CoCu (R-3m), at 10 GPa by PET-OMat-S (machine-learned potential) → relative enthalpy ΔH vs. the P3̄m1 polymorph 89.52 meV/atom